With r²SCAN+rVV10, we obtain for a (0 1 0)-oriented surface of Ba2S4V [P2_1/m] (terminated by a half layer of S over Ba2VS2 and 2 S) an outer atoms move out from slab middle (S) of -0.03 Å.